Simulation summary

Q: What does HSE06@PBE give for the (100) surface of HfZrO4 in Pmmn (7.2 Å film)?
A: The electron affinity is 1.61 eV.

Q: What does PET-OMat-S (machine-learned potential) give for the (110) surface of Mn3Si in Fm-3m (5.9 Å film)?
A: The surface energy σ is 2.29 J/m2.

Task: estimate the DFT-LDA result for the (11-20) surface of HfNbCN in R3m (9.6 Å film) (remark: doubtful: it includes the strain energy of another functional's geometry).
Answer: surface energy σ 3.23 J/m2

Task: estimate the GGA-PBEsol result for the C40 TaGe$_{2}$ (0001) surface (slab thickness = 13.5 Å).
Answer: surface energy σ 2.00 J/m2

Task: estimate the WC result for the rhombohedral Li$_{2}$TaNbO$_{6}$ (11-20) surface in R-3 (slab thickness = 5.2 Å) (remark: doubtful: it includes the strain energy of another functional's geometry).
Answer: surface energy σ 0.98 J/m2

Task: estimate the PW91 result for the (10-10) surface of MoP in P63/mmc (11.1 Å film).
Answer: vacuum work function 4.80 eV

Q: What does GGA-PBEsol give for the rhombohedral HgZnSSe (11-20) surface in R3m (slab thickness = 8.1 Å)?
A: The mean distance to the closest neighbouring atom is 2.362 Å, the slab thickness d between the centres of the outermost atoms is 6.640 Å and the minimum interatomic distance is 2.257 Å.

Q: What does GGA-PBE give for a neutral Si interstitial in Ge3Si5 in Pm (32-atom cell, Ge-rich) (remark: doubtful)?
A: The formation energy is 3.47 eV.